First-principles data

When Y<sub>2</sub>ZnO<sub>3</sub>S (P6<sub>3</sub>mc, no. 186) is calculated with HSE06, the computed band gap is 4.7 eV.
When ScCu<sub>2</sub>Si<sub>2</sub> (I4/mmm, no. 139) is calculated with BEEF-vdW, the volume is 15 Å³/atom.
We ran r2SCAN on LaNi<sub>4</sub>In (F-43m, no. 216) and found that its formation energy is -0.3 eV/atom.
When as-grown Ge:Ga (Ga concentration 10^20.1 cm⁻³, growth at 700 °C) is calculated with VASP (PBEsol with hybrid band edges) (remark: in holes, at the solubility limit), the log10 of the doping limit per cm³ is 20.49.
When 10^18.5 cm⁻³ Zn-doped GaAs from growth at 850 °C and anion share 0.8 is calculated with VASP (PBEsol), the log10 of the holes per cm³ is 18.50, the log10 of the compensating charge per cm³ is 15.74, the log10 of the solubility per cm³ is 20.82 and the supersaturation is -1.08 eV.
We ran our DFT code (PBEsol) on HfO2: the (−111) surface of monoclinic HfO2 with 2 F, 2 N, 1 O and 1 H added, structure 9c14bf and found that its energy from the start is -0.32 eV.
We ran VASP (PBE) on (⅓ ML As + ⅓ ML F + ⅓ ML I)/Ge(111) at strain ε = +3% (remark: counted from the hydrogen-terminated face) and found that its added surface stress is 0.498 N/m.
We ran r2SCAN on cubic Ni4SnTb (No. 216) and found that its volume is 14 Å³/atom.
We ran r2SCAN+rVV10 on an Y<sub>2</sub>CuO<sub>2</sub>I<sub>3</sub>(0 0 1) slab (Pm, no. 6) (another cut) and found that its surface energy is 0.1 J/m2.
When Dy<sub>2</sub>ZrS<sub>5</sub> (Pnma, no. 62) is calculated with r2SCAN, the elongation of the equilibrium shape is 1.09, the flatness of the equilibrium shape is 1.31, the share of the equilibrium shape on its main form of face is 23 %, the mean surface energy of the equilibrium shape is 0.73 J/m², the formation energy of a 5 nm particle is -2.072 eV per atom and the sphericity of the equilibrium shape is 0.93.
We ran r2SCAN on Mg<sub>3</sub>Ti<sub>3</sub>CdC<sub>2</sub> (R3m, no. 160) and found that its density is 4.03 g/cm³, its energy above competing phases is 10 meV/atom, its cohesive energy is 4.47 eV/atom and its states at Fermi level is 0.29 per eV per atom.
We ran r2SCAN on Ni3N (P6322) and found that its net magnetic moment is 0.0 μB/atom.
When CdSiO3 (R-3) is calculated with r2SCAN, the net magnetic moment is 0.0 μB/atom.
When TmNiBC (P4/nmm) is calculated with r2SCAN (remark: 4f moments left out), the net magnetic moment is 0.0 μB/atom.
We ran r2SCAN+rVV10 on a TlScS<sub>2</sub>(0001) slab (P6<sub>3</sub>/mmc, no. 194) and found that its ionization energy is 4.3 eV.
When the (001) surface of B2 PdBe (Pm-3m) is calculated with PBE, the work function is 4.3 eV.
We ran LDA on NiPtGe (Pnma) (compare: structure) and found that its volume in LDA is 13.02 Å³ per atom and its formation energy in LDA is -0.399 eV per atom.
We ran r2SCAN on an alpha-NaAlO<sub>2</sub>(10-14) slab and found that its ionization energy is 5.4 eV.
When the C_B(0,0) C_B(1,0) C_B(1,1) C_N(0,0) C_N(1,0) C_N(2,1) defect in hBN under (0, +1.4)% strain is calculated with ΔSCF with r2SCAN (spin-purified singlet), the zero-phonon line is 1.951 eV.
We ran RPBE against the same structure on zinc-blende HgSe (F-43m) (compare: structure) and found that its energy in RPBE above the lower structure in its try's report is 42 meV per atom.
When Cu: the Cu(111) surface with 1 Cl, 2 O and 1 H added, structure 820a7a is calculated with r2SCAN, the energy from the start is -1.10 eV.
We ran VASP (PBEsol, Makov-Payne) on Sn in Al20Ga28N48 at +2% strain and found that its (+/−) depth is -0.541 eV, its correlation energy U is 1.16 eV and its optical ionisation energy is 0.620 eV.
We ran HSE06 on Cs2ZnO2 (I4/mmm) and found that its computed least direct gap is 3.50 eV.
When a neutral O vacancy in Ba<sub>2</sub>BiMgO<sub>6</sub> (Fm-3m, no. 225) (O-rich) is calculated with r2SCAN, the formation energy is -0.4 eV.